Simulation summary

Within PBE, a neutral Co monovacancy (site 1 of 2) in monoclinic CaZrCo4Si4 [C2/m] (vs. pure elements, 30 atoms/cell) (remark: doubtful: it includes the strain energy of another functional's geometry) is found to have a defect formation energy of 1.67 eV. The (111) surface of L12 Ag3In (9.6 Å slab) was studied in PBEsol, where its average nearest-neighbour interatomic distance equals 2.900 Å, its slab thickness between the outermost nuclei equals 7.640 Å and its closest atom–atom distance equals 2.888 Å. Within r²SCAN, neutral H in an interstitial position in cubic WO3 [Pm-3m] (supercell size: 32 atoms) is found to have a net magnetic moment of the simulation cell (spin only) of 1 μB and a maximum spin magnetic moment on a single atom of 0.384 μB. Within PBE, a neutral Mn monovacancy in tetragonal CaMnCoP2 [I-4m2] (supercell size: 25 atoms) is found to have a density of electronic states g(E) within roughly 0.4 eV on either side of the Fermi level of 0.557 states/eV per atom. Within LDA, a sheet of Bi4SSe5 [C2/m] (1 layer) is found to have a cleaving energy of 0.28 J/m2. Sb substituting for Nb in NbMoS4 [Pmma] (1 in 4) was studied in PBE+D3(BJ), where its density of electronic states g(E) within roughly 0.4 eV on either side of the Fermi level equals 0.390 states/eV per atom. Measurements on CuSbSe2 (Pnma) find an ionisation energy of 4.88 eV (hydrazine solution-processed film). Within PBE, the (010) surface of příbramite (CuSbSe2) [Pnma] (6.1 Å slab) is found to have an ionization potential (IP) of 4.96 eV. Within PBEsol, the (11-20) surface of layered LiMoO2 [R-3m] (5.5 Å slab) is found to have an ionization potential (IP) of 3.19 eV. Within MACE-MPA-0 (machine-learned potential), rhombohedral LaScAlGaO6 [R3] is found to have a volume per atom of 11.2 A^3/atom. Within LDA, a Cl dopant on a Se site (3-fold site) in a sheet of Bi3Se4 (1/16 substitution) is found to have a vacuum work function of 4.84 eV. Y2Ni2BiSb [R3m] was studied in MACE-MPA-0 (machine-learned potential), where its volume per atom equals 22.3 A^3/atom. A sheet of SnPbSSe was studied in WC, where its calculated electronic band gap equals 1.03 eV.